[DFT (LDA)] Cu2GeS2Se [Imm2], -1% biaxial strain in the (001) plane: average DOS within approximately ±0.2 eV of the Fermi level = 0.049 states/eV per atom, E_strain = 1.129 meV atom⁻¹, mean in-plane stress σ∥ (positive = tensile) = -0.984 GPa
[r2SCAN+rVV10] Al2Cu2Ti [I4/mmm]: average DOS within approximately ±0.2 eV of the Fermi level = 0.333 states/eV per atom, spin polarization near EF = 20.61 %, highest spin moment of any atom = 0.708 μB
[PBEsol+SOC] Au3Mo [Pmmn]: average DOS within approximately ±0.2 eV of the Fermi level = 1.017 states/eV per atom, highest spin moment of any atom = 0.630 μB, highest atom-resolved orbital moment mL in absolute value = 0.004 μB
[r2SCAN-L] Al4Sb3Se [Pmm2], on the lattice of Sc4Sb3Se: average DOS within approximately ±0.2 eV of the Fermi level = 0.387 states/eV per atom
[hybrid DFT (HSE06)] In2CoNiSb2 [R3m], -0.5% biaxial strain in the (10-10) plane: average DOS within approximately ±0.2 eV of the Fermi level = 0.223 states/eV per atom, E_strain = 0.423 meV atom⁻¹, mean in-plane stress σ∥ (positive = tensile) = -0.716 GPa
[DFT (r2SCAN)] Sc2Si [I4/mcm]: average DOS within approximately ±0.2 eV of the Fermi level = 1.363 states/eV per atom
[LDA (VWN)] Pt2MoW [P4/mmm]: average DOS within approximately ±0.2 eV of the Fermi level = 0.835 states/eV per atom, average band velocity magnitude at EF = 3.189 10⁵ m/s
[hybrid DFT (HSE06)] LuAuGe [P63mc], -1% uniaxial strain along [1-100]: average DOS within approximately ±0.2 eV of the Fermi level = 0.114 states/eV per atom
[r2SCAN+SOC] Pb2Cu2ScCa [P-3m1], +1% biaxial strain in the (0001) plane: average DOS within approximately ±0.2 eV of the Fermi level = 0.399 states/eV per atom, mean in-plane stress σ∥ (positive = tensile) = 1.185 GPa
[rVV10] TiSTe [P-3m1]: average DOS within approximately ±0.2 eV of the Fermi level = 0.551 states/eV per atom
[DFT (LDA)] ZnNiPdLa [R3m]: average DOS within approximately ±0.2 eV of the Fermi level = 0.470 states/eV per atom, average band velocity magnitude at EF = 4.526 10⁵ m/s
[DFT (PBEsol)] Sn2Ni2ScLa [P-3m1]: average DOS within approximately ±0.2 eV of the Fermi level = 0.490 states/eV per atom, polycrystalline shear modulus in the Voigt-Reuss-Hill approximation = 48.18 GPa, Hill Young's modulus EH = 123.8 GPa, elastic constant C11 = 182.9 GPa, elastic constant C12 = 89.60 GPa, elastic constant C13 = 50.86 GPa
[DFT (r2SCAN)] SrAgZn2Ga [Imm2], on the lattice of SrMgZn2Ga: average DOS within approximately ±0.2 eV of the Fermi level = 0.523 states/eV per atom, ħω_p (directional average) = 5.816 eV, direction-averaged resistivity scaling figure of merit (ρ0λ) = 11.55 10⁻¹⁶ Ω m²
[r2SCAN+rVV10] PbPtPO6 [P312]: average DOS within approximately ±0.2 eV of the Fermi level = 0.428 states/eV per atom
[DFT (r2SCAN)] TiHfCN [R3m], at 7.5 GPa: average DOS within approximately ±0.2 eV of the Fermi level = 0.284 states/eV per atom, average band velocity magnitude at EF = 7.006 10⁵ m/s
[rVV10] WNb2C2 [R3m]: average DOS within approximately ±0.2 eV of the Fermi level = 0.516 states/eV per atom
[DFT (LDA)] SnLa3O [Imm2]: average DOS within approximately ±0.2 eV of the Fermi level = 0.772 states/eV per atom
[vdW-DF-C09] V3ZrC4 [Pmm2]: average DOS within approximately ±0.2 eV of the Fermi level = 0.546 states/eV per atom
[HISS] MgV2Rh3 [P4/mmm], on the lattice of MgTi2Rh3: average DOS within approximately ±0.2 eV of the Fermi level = 0.421 states/eV per atom, spin polarization near EF = 51.12 %, highest spin moment of any atom = 1.912 μB
[DFT (PBEsol)] W2RuNi [Pmm2] (remark: doubtful: the average over energy may be far from the value at the Fermi level itself, and can even change the other way): average DOS within approximately ±0.2 eV of the Fermi level = 0.894 states/eV per atom
[BLYP] AlAgZr [P-6m2]: average DOS within approximately ±0.2 eV of the Fermi level = 0.741 states/eV per atom, average band velocity magnitude at EF = 3.321 10⁵ m/s, polycrystalline shear modulus in the Voigt-Reuss-Hill approximation = 46.30 GPa, Hill Young's modulus EH = 119.7 GPa, elastic constant C11 = 165.9 GPa, elastic constant C12 = 66.54 GPa
[DFT (LDA)] AlCo2FeC [P4/mmm], +2% biaxial strain in the (100) plane, other dimensions held: average DOS within approximately ±0.2 eV of the Fermi level = 0.945 states/eV per atom, spin polarization near EF = -28.45 %, highest spin moment of any atom = 0.421 μB
[PBEsol+SOC] Pd2PtSc [P4/mmm], at 10 GPa: average DOS within approximately ±0.2 eV of the Fermi level = 0.753 states/eV per atom
[hybrid DFT (HSE06)] CuIr3 [Cmmm], +2.4% uniaxial strain along [100]: average DOS within approximately ±0.2 eV of the Fermi level = 1.033 states/eV per atom, average band velocity magnitude at EF = 4.168 10⁵ m/s, E_strain = 7.607 meV atom⁻¹, uniaxial stress (tension positive) = 7.129 GPa
[DFT (r2SCAN)] BaCdCu2P2 [P-3m1]: average DOS within approximately ±0.2 eV of the Fermi level = 0.110 states/eV per atom
[DFT (PBEsol)] Sc6SiGeC2 [Fm-3m], -0.8% biaxial strain in the (001) plane: average DOS within approximately ±0.2 eV of the Fermi level = 0.451 states/eV per atom, E_strain = 2.019 meV atom⁻¹, mean in-plane stress σ∥ (positive = tensile) = -2.455 GPa
[AM05] NbMo4Si [Amm2]: average DOS within approximately ±0.2 eV of the Fermi level = 0.828 states/eV per atom
[DFT (LDA)] InBPSb [Pmm2]: average DOS within approximately ±0.2 eV of the Fermi level = 0.237 states/eV per atom
[DFT (LDA)] TiSi4C5 [Cm]: average DOS within approximately ±0.2 eV of the Fermi level = 0.270 states/eV per atom
[DFT (r2SCAN)] Ti2HfN [Cmmm]: average DOS within approximately ±0.2 eV of the Fermi level = 0.408 states/eV per atom, average band velocity magnitude at EF = 3.798 10⁵ m/s, ħω_p (directional average) = 3.594 eV, direction-averaged resistivity scaling figure of merit (ρ0λ) = 17.87 10⁻¹⁶ Ω m²
[SCAN] PdFe3C [Pm-3m]: average DOS within approximately ±0.2 eV of the Fermi level = 0.649 states/eV per atom, spin polarization near EF = -66.14 %, highest spin moment of any atom = 2.865 μB
[DFT (LDA)] IrRu7 [Fmm2]: average DOS within approximately ±0.2 eV of the Fermi level = 0.744 states/eV per atom